First-principles data

AgAuF4 (Fmmm), K_{Ag}, substitution level 1/4 | SevenNet-l3i5 (machine-learned potential) | ΔE_sub: -3.95 eV
Ti2N2ClBr (R3m), Te_{Cl}, substitution level 1/4 | PBE+D3(BJ) | ΔE_sub: 2.88 eV
TiSnS3Se (P3m1), Sb_{Se}, substitution level 1/4 | MACE-MPA-0 (machine-learned potential) (remark: doubtful: it includes the strain energy of another functional's geometry) | ΔE_sub: 1.47 eV
kalsilite KAlSiO4 (P31c), In_{Si}, substitution level 1/6 | MACE-MPA-0 (machine-learned potential) | ΔE_sub: 6.74 eV
InPS4 (I-4), Sn_{P}, substitution level 1/5 | PET-OMAD-S (machine-learned potential) | ΔE_sub: 0.91 eV
TaSiC2 (P6_3mc), P_{C} (next to 4 Ta), substitution level 1/24 | PET-OMAD-S (machine-learned potential) | ΔE_sub: 0.65 eV
rock salt PbSe (Fm-3m), Bi_{Se}, substitution level 1/16 | LDA (remark: doubtful: it includes the strain energy of another functional's geometry) | ΔE_sub: 2.07 eV
AuCu2AsS4 (P-42m), Mg_{Au}, substitution level 1/4 | PBE | ΔE_sub: -2.89 eV
Al7PAs6 (Cm), Ge_{Al} (site 1 of 4), substitution level 1/14 | r2SCAN (remark: doubtful: it includes the strain energy of another functional's geometry) | ΔE_sub: 2.10 eV
WMoSTe3 (P3m1), P_{S}, substitution level 1/4 | MACE-MPA-0 (machine-learned potential) (remark: doubtful: it includes the strain energy of another functional's geometry) | ΔE_sub: 1.05 eV
ZrGeTe4 (Cmc2_1), Bi_{Te} (site 1 of 4), substitution level 1/24 | r2SCAN+D3(BJ) (remark: doubtful) | ΔE_sub: 0.96 eV
HfZr2TiN4 (P2/m), Mo substituting for Zr (site 2 of 2), 1 in 8 | PBE (remark: doubtful: it includes the strain energy of another functional's geometry) | ΔE_sub: 2.85 eV